First-principles data

1. bulk YF3 (Pnma), etch reaction YF3(s) + 3 HCl(g) → YCl3(g) + 3 HF(g): rev-vdW-DF2//r²SCAN+rVV10 (remark: only r2SCAN+rVV10 has a lab check's verdict) overall reaction energy per atom removed 4.42 eV
2. GaF3(01-12) at its fivefold site, reaction Ga* + 3 F* + NH3(g) → Ga vacancy + GaF3(NH3)(g) at a top Ga atom (originally bonded to 5 F), 2.01 nm² cell: HSE06-D3(BJ)//r²SCAN+rVV10 (remark: not checked against measurements) overall reaction energy per atom removed 2.58 eV
3. β-ZrF4(100), reaction Zr* + 4 F* + 2 Hdmae(g) → Zr vacancy + ZrF2(dmae)2(g) + 2 HF(g) (dmae = 2-dimethylaminoethoxide) at a top Zr atom (originally bonded to 6 F), 1.54 nm² cell: HSE06-D3(BJ)//r²SCAN+rVV10 (remark: r2SCAN+rVV10 missed its lab check on which materials etch) overall reaction energy per atom removed 2.89 eV
4. fluorinated β-Ga2O3(010) with 11.6×10¹⁴ F/cm², reaction Ga* + 3 F* + CH3CN(g) → Ga vacancy + GaF3(CH3CN)(g) at a top Ga atom (originally bonded to 3 F and 2 O), surface unit cell of 1.37 nm²: HSE06-D3(BJ)//r²SCAN+rVV10 (remark: not checked against measurements; the surface is metastable, as it has a lower form) overall reaction energy per atom removed 3.15 eV
5. bare monoclinic HfO2(-111), reaction Hf* + 4 Htfac(g) → Hf vacancy holding 4 H + Hf(tfac)4(g) (tfac = trifluoroacetylacetonate) at a top Hf atom (originally bonded to 6 O), 1.31 nm² cell: RPBE//r²SCAN+rVV10 (remark: r2SCAN+rVV10 missed its lab check on which materials etch) overall reaction energy per atom removed -1.06 eV
6. LaF3 surface with (0001) orientation, reaction La* + 3 F* + SiBr4(g) → La vacancy + LaF2Br(g) + SiFBr3(g) at a top La atom (originally bonded to 9 F), surface unit cell of 1.33 nm²: r²SCAN+rVV10 (remark: this method missed its lab check on which materials etch) overall reaction energy per atom removed 5.67 eV
7. α-AlF3(01-12) with one extra AlF3 formula unit, reaction Al* + 3 F* + 3 CH4(g) → Al(CH3)3(g) + 3 HF(g) at the added Al atom (originally bonded to 5 F), surface unit cell of 1.92 nm²: ωB97M-V//r²SCAN+rVV10 (remark: r2SCAN+rVV10 missed its lab check on which materials etch) overall reaction energy per atom removed 9.10 eV
8. fluorinated bixbyite In2O3(111), with 3.4 F per nm², reaction In* + 3 F* + C2H6(g) → In vacancy + InF2(C2H5)(g) + HF(g) at a top In atom (originally bonded to 3 O and 3 F), 1.78 nm² cell: ωB97M-V//r²SCAN+rVV10 (remark: r2SCAN+rVV10 missed its lab check on which materials etch) overall reaction energy per atom removed 7.08 eV
9. amorphous Al2O3 with 7.2 F per nm², reaction Al* + 3 F* + 2 HCOOH(g) → Al vacancy + AlF(HCOO)2(g) + 2 HF(g) at a top Al atom (originally bonded to 2 O and 2 F), 1.11 nm² cell: r²SCAN+rVV10 (remark: this method missed its lab check on which materials etch; one patch of a glass that a learned potential made; the surface is metastable, as it has a lower form) overall reaction energy per atom removed 3.09 eV
10. MgO(s) (Fm-3m), etch reaction MgO(s) + 2 HCl(g) + NH3(g) → MgCl2(NH3)(g) + H2O(g): RPBE//r²SCAN+rVV10 (remark: only r2SCAN+rVV10 has a lab check's verdict) overall reaction energy per atom removed -0.46 eV
11. bulk NiF2 (P42/mnm), etch reaction NiF2(s) + HCl(g) → NiFCl(g) + HF(g): rev-vdW-DF2//r²SCAN+rVV10 (remark: only r2SCAN+rVV10 has a lab check's verdict) overall reaction energy per atom removed 1.90 eV
12. amorphous-phase HfF4, reaction Hf* + 4 F* + 2 Sn(acac)2(g) → Hf vacancy + HfF2(acac)2(g) + 2 SnF(acac)(g) at a top Hf atom (originally bonded to 6 F), surface unit cell of 1.39 nm²: r²SCAN+rVV10 (remark: this method missed its lab check on which materials etch; one site of one small amorphous model) overall reaction energy per atom removed 1.96 eV
13. chlorinated monoclinic HfO2(-111), with 9.2 Cl per nm², reaction Hf* + 4 Cl* + 3 HI(g) → Hf vacancy + HfClI3(g) + 3 HCl(g) at a top Hf atom (originally bonded to 4 O and 3 Cl), 1.31 nm² cell: r²SCAN+rVV10 (remark: this method missed its lab check on which materials etch; includes the strain of a crowded layer; may include a rearrangement of the surface) overall reaction energy per atom removed 1.92 eV
14. NiCl2(s) (R-3m), etch reaction NiCl2(s) + CH3CN(g) → NiCl2(CH3CN)(g): rev-vdW-DF2//r²SCAN+rVV10 (remark: only r2SCAN+rVV10 has a lab check's verdict) overall reaction energy per atom removed 1.23 eV
15. CoCl2 surface with (10-14) orientation, reaction Co* + 2 Cl* + 2 pyridine(g) → Co vacancy + CoCl2(py)2(g) (py = pyridine) at a top Co atom (originally bonded to 5 Cl), surface unit cell of 1.49 nm²: rev-vdW-DF2//r²SCAN+rVV10 (remark: not checked against measurements) overall reaction energy per atom removed -0.34 eV
16. fluorinated rutile SnO2(110), with 9.3 F per nm², reaction Sn* + 4 F* + Hacac(g) → Sn vacancy + SnF3(acac)(g) + HF(g) at a top Sn atom (originally bonded to 5 O and 1 F), 1.29 nm² cell: RPBE//r²SCAN+rVV10 (remark: r2SCAN+rVV10 missed its lab check on which materials etch; sensitive to the slab's thickness) overall reaction energy per atom removed 2.53 eV
17. HfF4 surface with (100) orientation, reaction Hf* + 4 F* + 2 CH4(g) → Hf vacancy + HfF2(CH3)2(g) + 2 HF(g) at a top Hf atom (originally bonded to 6 F), surface unit cell of 1.52 nm²: r²SCAN+rVV10 (remark: this method missed its lab check on which materials etch) overall reaction energy per atom removed 8.35 eV
18. bulk InF3 (R-3c), etch reaction InF3(s) + 3 HI(g) → InI3(g) + 3 HF(g): rev-vdW-DF2//r²SCAN+rVV10 (remark: only r2SCAN+rVV10 has a lab check's verdict) overall reaction energy per atom removed 0.17 eV
19. ZnF2(s) (P42/mnm), etch reaction ZnF2(s) + 2 pyridine(g) → ZnF2(py)2(g) (py = pyridine): rev-vdW-DF2//r²SCAN+rVV10 (remark: only r2SCAN+rVV10 has a lab check's verdict) overall reaction energy per atom removed 0.30 eV
20. bulk-phase Ir (Fm-3m), etch reaction Ir(s) + 3 Hhfac(g) → Ir(hfac)3(g) + 1.5 H2(g): r²SCAN+rVV10 overall reaction energy per atom removed 0.86 eV
21. MgCl2(10-14), reaction Mg* + 2 Cl* + 2 THF(g) → Mg vacancy + MgCl2(THF)2(g) at a top Mg atom (originally bonded to 5 Cl), 1.56 nm² cell: HSE06-D3(BJ)//r²SCAN+rVV10 (remark: not checked against measurements) overall reaction energy per atom removed 1.07 eV
22. ScF3(100) at its fivefold site, reaction Sc* + 3 F* + Zn(C2H5)2(g) → Sc vacancy + ScF2(C2H5)(g) + ZnF(C2H5)(g) at a top Sc atom (originally bonded to 5 F), surface unit cell of 1.62 nm²: rev-vdW-DF2//r²SCAN+rVV10 (remark: r2SCAN+rVV10 missed its lab check on which materials etch; the vacancy's form may be peculiar to r2SCAN+rVV10) overall reaction energy per atom removed 6.30 eV
23. Y2O3(s) (Ia-3), etch reaction 1/2 Y2O3(s) + 3 HCl(g) + 2 CO(g) → YCl3(CO)2(g) + 1.5 H2O(g): ωB97M-V//r²SCAN+rVV10 (remark: only r2SCAN+rVV10 has a lab check's verdict) overall reaction energy per atom removed 0.20 eV